DFT results

Q: What does PBE+D3(BJ) give for a 2D sheet of InGaSSe (P3m1) (2 monolayers)?
A: The E_vac − E_VBM is 5.84 eV.

Q: What does r²SCAN give for the (11-20) face of anti-CdCl2-type cesium monoxide (R-3m) (10.3 Å thin film)?
A: The E_vac − E_VBM is 2.17 eV.

Q: What does HSE06 give for the (100) face of In2AlSb3 (I-4m2) (4.5 Å thin film)?
A: The E_vac − E_VBM is 5.26 eV.

Q: What does r²SCAN give for the (11-20) face of Pb3SSeTe (P3m1) (8.6 Å thin film)?
A: The E_vac − E_VBM is 4.81 eV.

Task: estimate the WC result for the (100) face of titania-II (Pbcn) (11.3 Å thin film).
Answer: E_vac − E_VBM 7.76 eV
When TiO2 (anatase, I41/amd) is measured, the ionisation energy is 7.3 eV (valence band maximum relative to vacuum).

Task: estimate the PBE+D3(BJ) result for a 2D sheet of 2H-WSSe (P6_3mc) (2 monolayers) (remark: doubtful).
Answer: E_vac − E_VBM 4.31 eV

Q: What does LDA+U give for the (001) face of TiGe2O6 (C2) (17.6 Å thin film)?
A: The E_vac − E_VBM is 8.41 eV.

Task: estimate the PBE result for the (001) face of MgO (magnesia) (Pm-3n) (9.4 Å thin film).
Answer: E_vac − E_VBM 4.38 eV
In the lab, MgO (Fm-3m) shows an ionisation energy of 6.7 eV (MIES).

Task: estimate the HSE06@PBE result for the (001) face of molybdomenite (lead selenite) (19.2 Å thin film) (remark: doubtful: the cells may differ in a second way, such as a distortion that only some of them made, so their differences needn't come from the stated change).
Answer: E_vac − E_VBM 6.62 eV

Q: What does PBEsol give for the (110) surface of ZrSiO4 (I41/amd) (7.0 Å film)?
A: The E_vac − E_VBM is 7.80 eV.

Task: estimate the SCAN result for the (0001) face of Li3Bi (lithium bismuthide) (P6_3/mmc) (4.2 Å thin film).
Answer: E_vac − E_VBM 3.00 eV
As measured, Li3Bi (Fm-3m) has an ionisation energy of 3.6 eV (photoemissive threshold).

Q: What does rev-vdW-DF2 give for a sheet of BP (P-6m2) (3 layers)?
A: The E_vac − E_VBM is 5.25 eV.

Task: estimate the PBEsol result for the (010) face of GeSi2N4 (P2_1/m) (4.4 Å thin film).
Answer: E_vac − E_VBM 5.98 eV

Task: estimate the PBE result for the (10-10) face of KAlMo2O8 (potassium aluminum molybdate) (P-3m1) (9.7 Å thin film).
Answer: E_vac − E_VBM 6.33 eV

Q: What does PBEsol give for the (11-20) face of ordered PbS0.6Te0.4 (R-3m) (8.6 Å thin film)?
A: The E_vac − E_VBM is 4.72 eV.

Q: What does HSE06@PBE give for the (110) face of CsKO (F-43m) (11.7 Å thin film)?
A: The E_vac − E_VBM is 3.34 eV.

Task: estimate the PBEsol result for the (100) face of ordered Ga0.2Al0.8As (Imm2) (8.0 Å thin film).
Answer: E_vac − E_VBM 5.32 eV

Task: estimate the r²SCAN result for the (0001) face of lonsdaleite (carbon) (hydrogen-terminated film, 8.3 Å thick).
Answer: E_vac − E_VBM 3.36 eV

Task: estimate the HSE06@PBE result for a slab model of the (10-11) surface of NaNbO3 (sodium niobium oxide) (t ≈ 9 Å, outermost O atoms replaced with S).
Answer: E_vac − E_VBM 7.13 eV

Q: What does PBE give for the (100) face of Pb4SnS5 (I4/mmm) (8.5 Å thin film)?
A: The E_vac − E_VBM is 4.51 eV.

Q: What does PBE give for the (100) surface of Na2La2Sb2O (Imm2) (4.7 Å film)?
A: The E_vac − E_VBM is 3.24 eV.

Q: What does PBE give for the (10-10) face of ordered Mg0.5Zn0.5O (R-3m) (3.5 Å thin film)?
A: The E_vac − E_VBM is 5.50 eV.

Task: estimate the HSE06@PBE result for the (110) face of B2 cesium chloride (11.5 Å thin film).
Answer: E_vac − E_VBM 6.43 eV
Measurements on CsCl (Pm-3m) find an ionisation energy of 7.71 eV (photoelectric threshold).

Q: What does PBE give for the (11-20) face of ordered Sn0.5Ge0.25Si0.25 (P3m1) (hydrogen-terminated film, 8.6 Å thick)?
A: The E_vac − E_VBM is 4.59 eV.